First-principles data

PtRhNiAl3 (space group I4/mmm) was studied in DFT (PBEsol) (remark: doubtful: the cell and its end members may not have kept one structure), where its ΔE_mix vs. P4/mmm Rh2NiAl3 and P4/mmm Pt2NiAl3 equals -5.026 meV/atom.